Simulation summary

Within PBEsol, ScPb2NbO6 (space group Amm2) (remark: doubtful) is found to have an electron band mass of 1.02 mₑ.
Experiment gives SnS2 (P-3m1) an ionisation energy of 6.44 eV (single crystal, 300 K, slight surface contamination, possible band bending, XPS). Within LDA, a 2D sheet of 4H-SnS2 (4 layers) (remark: doubtful) is found to have an IP of 6.7 eV.
Within PBEsol, a substitutional F impurity at the O site (site 1 of 2) in ScCu2InO4 (space group C2/m) (under -0.75% of biaxial strain in the (001) plane (on the ordered crystal's own axes), 1 in 16) is found to have a cell parameter a of 11.47 Å, a b-axis lattice constant of 3.229 Å, a c-axis length of 5.767 Å, an average distance from the dopant site to its nearest neighbor of 1.923 Å and a ΔV_atom/V_atom of 1.402 %.
When SiC (4H, P63mc) is measured, the electron affinity is 3.1 eV. Within r2SCAN, the (100) surface of SiC (space group Ama2) (8.6 Å film) is found to have an electron affinity χ of 5.1 eV.